First-principles data

compound & functional & remark & result \\
\hline
Fm-3m Pd(100)/I4/mmm Ba3In2O6(001) junction & r2SCAN+rVV10 & - & shortest distance across the interface 2.19 angstrom; dipole potential step across the interface 2.26 eV \\
Ibam Ba2ZnAs2(110)/Fm-3m Rb2Te(110) interface & r2SCAN+rVV10 with HSE06 band edges & - & valence band step from Rb2Te to Ba2ZnAs2 1.35 eV; conduction band step from Rb2Te to Ba2ZnAs2 -0.0542 eV \\
I4/mmm Ba2ZrO4(001)/F-43m CdSe(110) interface & r2SCAN+rVV10 with HSE06 band edges & - & valence band step from CdSe to Ba2ZrO4 -0.668 eV; conduction band step from CdSe to Ba2ZrO4 2.55 eV \\
I41/amd Sn(100)/Pnma Pt2Ge3(100) junction, fit 3 & r2SCAN+rVV10 & - & shortest distance across the interface 2.68 angstrom; V_CPD -0.644 eV \\
I-42d MgGeAs2(110) on I4/mmm Nd2O2Te(101) & r2SCAN+rVV10 with HSE06 band edges & 4f levels left out & valence band step from Nd2O2Te to MgGeAs2 -0.452 eV; conduction band step from Nd2O2Te to MgGeAs2 -1.11 eV \\
I-42d CuInTe2(110)/Pn-3m Cu2O(110) interface & r2SCAN+rVV10 with HSE06 band edges & - & valence band step from Cu2O to CuInTe2 0.514 eV; conduction band step from Cu2O to CuInTe2 -0.606 eV \\
Pd(111) on top of zircon-type YPO4(100) & r2SCAN+rVV10 & this method failed a lab check: a work of adhesion's change between two substrates & work of separation (WoS) 0.840 J/m^2; adhesion work (no more than twice the surface energy of the metal) 0.841 J/m^2; contact angle θ 124 ° \\
phosphorene/PtTeS heterobilayer & r2SCAN+rVV10 & unreliable, as it has next to no gap & E_b 19.2 meV/Å^2; separation between the two sheets 3.26 angstrom; interlayer dipole step -0.318 eV \\